Computed values

According to B3LYP, BaZnO$_2$ (space group P3$_1$21, No. 152) has a computed minimum direct band gap of 4.19 eV, a bandgap calculated with spin–orbit coupling (SOC) of 4.17 eV, a D$_{calc}$ of 5.59 g/cm3 and an E$_{compound}$ − E$_{competing}$ phases of -17 meV/atom.

According to r2SCAN, the (31-1) surface of Zr4N3 (space group C2/m) has a vacuum work function of 2.8 eV.